Calculated properties

We ran DFT-PBEsol on Ag2 Pb1 S2 Se2 Si1 (C2, monoclinic) and found that its formation energy is -0.4 eV atom⁻¹.